Simulation summary

1. (10-10) 180° domain wall in wurtzite Al0.574Mg0.213Ti0.213N, IDB*-type inversion domain wall (zigzag), one random occupation of a 216-site cell: r²SCAN+rVV10 (remark: not checked against measurements) σDW 192 mJ/m², mean domain-wall motion barrier (rigid planar wall, one step) 298 mJ/m²
2. a-HfO2 with a surface OH coverage of 6.7 per nm², reaction [C5H9O2]* + HfCp(NMe2)3 → NMe2* + [C5H9O2]Hf(C5H5)(NMe2)2* (HfCp(NMe2)3 = (cyclopentadienyl)tris(dimethylamido)hafnium) at a full inhibitor layer of pivalic acid (bound by tBuCOOH + OH* → C5H9O2* + H2O; 3.3 per nm²), less one molecule per cell,, in-plane cell area 1.19 nm²: ωB97M-V//r²SCAN+rVV10 (remark: not checked against measurements; an unconfirmed saddle; one patch of a glass that a learned potential made) transition-state energy relative to the separated reactants 0.57 eV, activation barrier relative to the adsorbed state 1.84 eV
3. Σ27 (115)[1-10] symmetric tilt grain boundary in rock-salt MgO: DFT (PBEsol) (remark: not checked against measurements) separation work 1.30 J/m2
4. Ru(0001) (clean), band of the Mo-Cl stretch of Cl bonded to Mo and Ru (one mode per cell) at the reacting site after the step MoOCl4 → MoOCl3* + Cl*, 1.0 nm² per periodic cell: r²SCAN+rVV10 (remark: such values missed their lab check in r2SCAN+rVV10; the product may have lower forms) harmonic frequency 320 cm⁻¹
5. baddeleyite (zirconia), As_{Zr} center, charge -1, atom: As with 3 O at 1.82 to 1.86 Å, part of the defect: r²SCAN ΔSCF (remark: such values missed their lab check) As 3d BE shift referenced to the arsenic-on-zirconium defect with charge +1 -1.68 eV, initial-state As 3d binding-energy shift with respect to the As_Zr defect with charge +1 -2.28 eV, final-state screening term in ΔEB(As 3d) relative to As_Zr(q = +1) 0.60 eV
6. amorphous In-Ga-Zn oxide (In:Ga:Zn = 1:3:2), O atom (of a hydroxyl; neighbours Zn at 2.07 Å (which has 4 O), In at 2.12 Å (5 O); H at 0.974 Å; 0.97 Å from the defect) at interstitial H (charge +1; as a hydroxyl; nearest metals Zn at 2.4 Å, Zn at 2.5 Å, In at 2.6 Å, Ga at 2.6 Å and In at 2.7 Å): HSE06 on r²SCAN geometries (remark: such values missed their lab check; a learned potential made the glass) oxygen-17 quadrupolar coupling C_Q -5.54 MHz, η (EFG) 0.35
7. β-Si3N4(0001) with 6.0 OH and 6.0 NH per nm², carrying the product of O-H* + Ru(EtCp)2 → O-Ru(EtCp)* + EtCpH, reaction Ru(EtCp)* + H2 → RuH(EtCp)* + H* (with that H on an atom that held the fragment), 1.50 nm² cell, gas at 10 Pa: transition-state theory on ωB97M-V//r²SCAN+rVV10 (remark: not checked against measurements; includes a rearrangement of the surface; the product can fall back, so it assumes a further step that takes 1 s; the slab has a lower form) base-10 logarithm of the per-site net rate in s⁻¹ at 150 °C, assuming no competing reactions -11.3, base-10 logarithm of the per-site net rate in s⁻¹ at 250 °C, assuming no competing reactions -11.3, base-10 logarithm of the per-site net rate in s⁻¹ at 350 °C, assuming no competing reactions -11.3, base-10 logarithm of the per-site net rate in s⁻¹ at 450 °C, assuming no competing reactions -11.2
8. amorphous In-Ga oxide (In:Ga = 2:1), In atom (bonded to 6 O; 3.49 Å from the defect) at interstitial H (charge -1; as a hydroxyl; nearest metals Ga at 2.4 Å, In at 2.5 Å, Ga at 2.6 Å, In at 2.6 Å and In at 2.7 Å): r2SCAN meta-GGA (remark: not checked against measurements; a learned potential made the glass; metals trap two of the electrons, and in HSE06 such forms are almost never as stable as charge +1; without the cell's charged background, about 0.2 eV higher per unit of positive charge; with the core hole its sign may differ) In 1s binding energy shift without final-state effects, relative to the In average in the defect-free film 0.17 eV, initial-state chemical shift of the In 1s XPS binding energy from the same atom's defect-free value 0.04 eV
9. the gas-phase ligand exchange SiHCl3 + Al(C2H5)3 → SiCl3CH2CH3 + AlH(C2H5)2: PW6B95-D3(BJ)//ωB97X-D3(BJ) (remark: not checked against measurements) enthalpy of reaction at 298 K -27.7 kJ/mol
10. Cu2O(100) with 5.6 bridging OH per nm² (a model of copper's native oxide) versus amorphous SiO2 with 4.1 OH per nm², initial uptake of tetraisopropoxohafnium with no inhibitor, precursor at 10 Pa: transition-state theory on optB88-vdW//r²SCAN+rVV10 (no better than guessing on published processes) (remark: r2SCAN+rVV10 missed its lab check on sticking probabilities; first steps on ideal surfaces, not a film's selectivity; one patch of a glass that a learned potential made; the slab has a lower form; this approach missed its lab check on selectivity) lg of the uptake rate on surface-oxidised Cu relative to that on SiO2, at 150 °C 0.0, lg of the uptake rate on surface-oxidised Cu relative to that on SiO2, at 250 °C 0.0, lg of the uptake rate on surface-oxidised Cu relative to that on SiO2, at 350 °C 0.0
11. hexagonal molybdenum phosphide (MoP) [#187], free-standing 1.58 nm diameter [2-1-10] nanowire, 44 atoms per unit cell, composition Mo22P22: PBEsol + non-self-consistent spin-orbit coupling on rescaled r²SCAN geometries (remark: functionals differ widely on its moments) Fermi-level DOS per atom 0.624 states/(eV atom)
12. third intermediate in the aqueous cleavage of the Si-O bond of SiF3-OSiH3 (a cluster model of SiO2) by water (helped by H2PO4⁻), 3 further explicit waters, etchant at 1 mol/L, associative path; at this point: adduct: B3LYP-D4/C-PCM interatomic distance r(Si-O) for the bond to the departing group 1.889 Å
13. CH3NH* → CH3N* + H* on Co/Si-terminated CoSi2(110): RPBE//rev-vdW-DF2 activation energy from the adsorbed reactant 1.11 eV
14. gas-phase dissociative electron attachment e⁻ + Sb(vinyl)2 → Sb(vinyl)⁻ + C2H3: B2GP-PLYP-D3(BJ)//ωB97X-D3(BJ) (remark: not checked against measurements) minimum energy thermochemically required for the reaction at 0 K 1.56 eV
15. gas-phase reaction BMe2(SiH3) → BMe2 + SiH3: PBE0-D3(BJ) (remark: not checked against measurements) bond-breaking enthalpy at 298 K 339.4 kJ/mol, ΔS of reaction at T = 298 K and p = 1 bar 153 J/(mol K)
16. Al3Sc [Pm-3m], Ga on Sc's site at the coherent twin boundary on (111), a mirror twin, relative to its site in the bulk: r²SCAN (VASP) (remark: not checked against measurements) relative energy of the site adjacent to 12 aluminum atoms at a distance of 0.0 Å from the middle of the fault -0.138 eV, relative energy of the site adjacent to 12 aluminum atoms at a distance of 2.3 Å from the middle of the fault -0.171 eV, relative energy of the site adjacent to 12 aluminum atoms at a distance of 4.7 Å from the middle of the fault 0.020 eV